First-principles data

compound  symmetry  system  theory  remark  result
m-HfO2  -  W_Hf-V_Hf, net spin 1 μB at charge -1 and 0 μB at charge -2  DD-r2SCAN  one charge is never the lowest (negative U)  double acceptor level (−1/−2) above Ev 2.02 eV; double acceptor level (−1/−2) below Ec 4.56 eV
cubic C  Fd-3m, #227  point defect Zn_i  hybrid DFT (HSE06)  a lower state may be missing; the host's gap may be too narrow; this method missed its lab check  transition level (+2/0) above Ev 1.46 eV; transition level (+2/0) below Ec 3.83 eV
wurtzite GaN  P6_3mc, #186  B_Ga-Li_Ga, net spin 1 μB at charge +1 and 0 μB at charge 0, in a metastable form at charge 0  DD-r2SCAN  the same atoms are lower as another defect  donor level (+1/0) above Ev 1.81 eV; donor level (+1/0) below Ec 1.88 eV
α-Al2O3  -  Ga_Al-V_O, net spin 0 μB at charge 0 and 1 μB at charge -1  DD-r2SCAN  -  acceptor level (0/−1) above Ev 8.27 eV; acceptor level (0/−1) below Ec 1.88 eV
β-Si3N4  -  Mg_Si-H_i, in its lowest form at each charge  DFT (r2SCAN)  not checked against measurements  acceptor level (0/−1) above Ev 0.24 eV; linear pressure coefficient of ε(0/-1) − E_VBM 1 meV/GPa; pressure coefficient of the energy separation from the (0/-1) level up to the CBM 14 meV/GPa
zircon-type ZrSiO4  -  point defect C_O  G0W0@r2SCAN + r2SCAN relaxation energies  the host's gap may be too narrow; not converged with the cell's size; not checked against measurements  double acceptor level (−1/−2) above Ev 4.71 eV
c-Si  -  Bi_Si-Te_Si, net spin 0 μB at charge +3 and 1 μB at charge +2  HISS  one charge is never the lowest (negative U); the pair isn't bound at some charges; this method missed its lab check  triple donor level (+3/+2) above Ev 0.31 eV; triple donor level (+3/+2) below Ec 1.11 eV
zincblende GaAs  F-43m, #216  point defect Rh_i, in its lowest form at each charge  DD-r2SCAN  -  donor level (+1/0) above Ev 0.81 eV; linear pressure coefficient of ε(+1/0) − E_VBM -2 meV/GPa; pressure coefficient of the energy separation from the (+1/0) level up to the CBM 116 meV/GPa